Calculated properties

- amorphous InGaZnO$_{4}$ generated with a cooling rate of 3 K/ps, In atom (bonded to 5 O at 2.04 to 2.40 Å), defect-free, quenched sample 4: HSE06 on r²SCAN geometries (remark: such values missed their lab check, which had only other elements; a learned potential made the glass) nuclear quadrupole interaction constant C_Q(¹¹⁵In) -206 MHz
- a-InGaZnO (In:Ga:Zn = 2:3:1), In atom (bonded to 6 O; to 5 O without the defect; 3.56 Å from the defect) at an O vacancy holding one H (charge -1; as H on metal; the missing O was bonded to 2 In, 1 Ga and 1 Zn; nearest metals In at 1.5 Å, In at 1.8 Å, In at 2.6 Å, In at 2.8 Å and Ga at 3.4 Å): LAK on r²SCAN geometries (remark: such values missed their lab check, which had only other elements; a learned potential made the glass; metals trap two of the electrons, and in HSE06 such forms are almost never as stable as charge +1) nuclear quadrupole interaction constant C_Q(¹¹⁵In) 169 MHz
- a-InGaZnO (In:Ga:Zn = 4:1:1), In atom (bonded to 5 O at 2.05 to 2.34 Å), defect-free, quenched sample 3: r²SCAN with semicore states (remark: such values missed their lab check, which had only other elements; a learned potential made the glass) nuclear quadrupole interaction constant C_Q(¹¹⁵In) 266 MHz
- amorphous indium zinc oxide with an atomic In:Zn ratio of 1:2, In atom (bonded to 5 O at 2.06 to 2.30 Å), defect-free, quenched sample 2: HSE06 on r²SCAN geometries (remark: such values missed their lab check, which had only other elements; a learned potential made the glass) nuclear quadrupole interaction constant C_Q(¹¹⁵In) -172 MHz
- a-InGaZnO (In:Ga:Zn = 1:2:1), In atom (bonded to 6 O; 2.68 Å from the defect) at interstitial H (charge +1; as a hydroxyl; nearest metals Ga at 2.4 Å, In at 2.6 Å, In at 2.7 Å, In at 2.9 Å and In at 3.0 Å): HSE06 on r²SCAN geometries (remark: such values missed their lab check, which had only other elements; a learned potential made the glass) nuclear quadrupole interaction constant C_Q(¹¹⁵In) -139 MHz
- In$_{2}$O$_{3}$ in the amorphous phase, In atom (bonded to 6 O; 2.85 Å from the defect) at interstitial H (charge -1; as a hydroxyl; nearest metals In at 2.3 Å, In at 2.6 Å, In at 2.7 Å, In at 2.8 Å and In at 3.0 Å): HSE06 on r²SCAN geometries (remark: such values missed their lab check, which had only other elements; a learned potential made the glass; it may ionize in a larger cell; metals trap two of the electrons, and in HSE06 such forms are almost never as stable as charge +1; includes a lasting rearrangement of the glass) nuclear quadrupole interaction constant C_Q(¹¹⁵In) 341 MHz
- a-InGaZnO (In:Ga:Zn = 4:2:3), In atom (neighbours O at 2.06, 2.09, 2.09 and 2.13 Å; nearest metal Zn at 3.20 Å; 2.48 Å from the defect) at an O vacancy (charge +2; the missing O was bonded to 1 In, 1 Ga and 1 Zn; nearest metals Zn at 2.1 Å, Ga at 2.4 Å, In at 2.5 Å, In at 3.0 Å and Zn at 3.0 Å): r2SCAN (remark: such values missed their lab check, which had only other elements; a learned potential made the glass) nuclear quadrupole interaction constant C_Q(¹¹⁵In) 166 MHz, electric field gradient asymmetry parameter 0.55
- amorphous In-Ga-Zn oxide (In:Ga:Zn = 3:1:1), In atom (bonded to 5 O; to 6 O without the defect; 2.94 Å from the defect) at interstitial H (charge -1; as H on metal; nearest metals In at 1.8 Å, Zn at 1.9 Å, Ga at 2.7 Å, In at 2.9 Å and In at 3.3 Å): LAK on r²SCAN geometries (remark: such values missed their lab check, which had only other elements; a learned potential made the glass; usually not the lowest form at this charge) nuclear quadrupole interaction constant C_Q(¹¹⁵In) 192 MHz
- amorphous In-Zn oxide (In:Zn = 1:3), In atom (bonded to 6 O at 2.12 to 2.30 Å) (the lower in coupling of 2 such), defect-free, quenched sample 3: LAK on r²SCAN geometries (remark: such values missed their lab check, which had only other elements; a learned potential made the glass) nuclear quadrupole interaction constant C_Q(¹¹⁵In) -72 MHz
- a-InGaZnO (In:Ga:Zn = 5:1:3), In atom (with a share of the trapped electrons; neighbours O at 2.11, 2.14, 2.16 and 2.16 Å; nearest metal In at 2.80 Å; 5.32 Å from the defect) at interstitial H (charge -1; as a hydroxyl; nearest metals Ga at 2.4 Å, Ga at 2.6 Å, Zn at 2.6 Å, In at 2.7 Å and In at 2.8 Å): LAK on r²SCAN geometries (remark: such values missed their lab check, which had only other elements; a learned potential made the glass; it may ionize in a larger cell; metals trap two of the electrons, and in HSE06 such forms are almost never as stable as charge +1; includes a lasting rearrangement of the glass) nuclear quadrupole interaction constant C_Q(¹¹⁵In) 217 MHz, electric field gradient asymmetry parameter 0.20
- amorphous indium zinc oxide with an atomic In:Zn ratio of 5:1, In atom (bonded to 6 O; 2.58 Å from the defect) at interstitial H (charge -1; as a hydroxyl; nearest metals In at 2.6 Å, In at 2.7 Å, In at 2.8 Å, In at 2.9 Å and In at 2.9 Å): HSE06 on r²SCAN geometries (remark: such values missed their lab check, which had only other elements; a learned potential made the glass; it may ionize in a larger cell; metals trap two of the electrons, and in HSE06 such forms are almost never as stable as charge +1; includes a lasting rearrangement of the glass) nuclear quadrupole interaction constant C_Q(¹¹⁵In) -168 MHz
- a-InGaZnO (In:Ga:Zn = 2:1:1), In atom (bonded to 6 O; to 5 O without the defect; 2.98 Å from the defect) at an O vacancy (charge +2; the missing O was bonded to 2 In and 2 Ga; nearest metals In at 2.2 Å, In at 2.5 Å, Ga at 2.5 Å, Ga at 2.6 Å and In at 3.0 Å): LAK on r²SCAN geometries (remark: such values missed their lab check, which had only other elements; a learned potential made the glass; includes a lasting rearrangement of the glass) nuclear quadrupole interaction constant C_Q(¹¹⁵In) 110 MHz
- a-InGaZnO (In:Ga:Zn = 10:1:1), In atom (bonded to 6 O at 2.11 to 2.32 Å), defect-free, quenched sample 2: LAK on r²SCAN geometries (remark: such values missed their lab check, which had only other elements; a learned potential made the glass; the sign means little, as η is near 1) nuclear quadrupole interaction constant C_Q(¹¹⁵In) -152 MHz
- amorphous In-Ga-Zn oxide (In:Ga:Zn = 3:1:2), In atom (bonded to 5 O; 2.60 Å from the defect) at interstitial H (charge -1; as a hydroxyl; nearest metals Zn at 2.4 Å, Zn at 2.4 Å, Zn at 2.6 Å, In at 2.6 Å and In at 2.7 Å): HSE06 on r²SCAN geometries (remark: such values missed their lab check, which had only other elements; a learned potential made the glass; it may ionize in a larger cell; metals trap two of the electrons, and in HSE06 such forms are almost never as stable as charge +1) nuclear quadrupole interaction constant C_Q(¹¹⁵In) 171 MHz
- a-InGaZnO (In:Ga:Zn = 1:1:4), In atom (bonded to 6 O; 3.98 Å from the defect) at interstitial H (charge -1; as a hydroxyl; nearest metals Zn at 2.4 Å, Zn at 2.4 Å, Ga at 3.1 Å, In at 3.4 Å and Ga at 3.4 Å): r2SCAN (remark: such values missed their lab check, which had only other elements; a learned potential made the glass; metals trap two of the electrons, and in HSE06 such forms are almost never as stable as charge +1) nuclear quadrupole interaction constant C_Q(¹¹⁵In) 332 MHz, electric field gradient asymmetry parameter 0.50
- amorphous In-Ga oxide (In:Ga = 1:1), In atom (neighbours O at 2.03, 2.12, 2.13, 2.23 and 2.29 Å; nearest metal Ga at 3.09 Å; 2.73 Å from the defect) at interstitial H (charge +1; as a hydroxyl; nearest metals Ga at 2.4 Å, In at 2.7 Å, In at 2.8 Å, Ga at 3.1 Å and Ga at 3.3 Å): HSE06 on r²SCAN geometries (remark: such values missed their lab check, which had only other elements; a learned potential made the glass) nuclear quadrupole interaction constant C_Q(¹¹⁵In) -164 MHz, electric field gradient asymmetry parameter 0.60
- amorphous indium gallium oxide with an atomic In:Ga ratio of 1:2, In atom (bonded to 6 O; 3.86 Å from the defect) at an O vacancy (charge +2; the missing O was bonded to 1 In and 2 Ga; nearest metals Ga at 2.1 Å, In at 2.1 Å, Ga at 2.2 Å, Ga at 2.6 Å and Ga at 3.4 Å): r2SCAN (remark: such values missed their lab check, which had only other elements; a learned potential made the glass; includes a lasting rearrangement of the glass) nuclear quadrupole interaction constant C_Q(¹¹⁵In) 107 MHz, electric field gradient asymmetry parameter 0.67
- a-InGaZnO (In:Ga:Zn = 2:2:1), In atom (bonded to 6 O; 2.70 Å from the defect) at interstitial H (charge +1; as a hydroxyl; nearest metals Zn at 2.3 Å, Zn at 2.5 Å, In at 2.7 Å, Ga at 2.9 Å and Ga at 3.0 Å): r2SCAN (remark: such values missed their lab check, which had only other elements; a learned potential made the glass; includes a lasting rearrangement of the glass) nuclear quadrupole interaction constant C_Q(¹¹⁵In) -108 MHz, electric field gradient asymmetry parameter 0.40
- amorphous indium zinc oxide with an atomic In:Zn ratio of 2:1, In atom (bonded to 6 O; 3.24 Å from the defect) at an O vacancy holding one H (charge +1; as H on metal; the missing O was bonded to 3 In; nearest metals In at 2.0 Å, In at 2.1 Å, In at 2.8 Å, In at 3.3 Å and In at 3.7 Å): LAK on r²SCAN geometries (remark: such values missed their lab check, which had only other elements; a learned potential made the glass) nuclear quadrupole interaction constant C_Q(¹¹⁵In) -172 MHz
- amorphous indium gallium oxide with an atomic In:Ga ratio of 2:1, In atom (bonded to 6 O at 2.08 to 2.29 Å), defect-free, quenched sample 2: r2SCAN (remark: such values missed their lab check, which had only other elements; a learned potential made the glass) nuclear quadrupole interaction constant C_Q(¹¹⁵In) 196 MHz, electric field gradient asymmetry parameter 0.88